DFT results

| Crystal | Symmetry | System | Functional | Remark | Be 1s XPS shift due to final-state effects (referenced to beryllium substituting for boron in the -1 charge state) [eV] |
|---|---|---|---|---|---|
| BN | F-43m | Be on B's site next to C on N's site, charge 0, atom: Be with 3 N at 1.59 Å and 1 C at 2.04 Å, part of the defect | r²SCAN ΔSCF | such values missed their lab check, which had only other elements; functionals differ on Be's initial-state shifts; less sure, as charge may have moved towards the hole | -0.20 |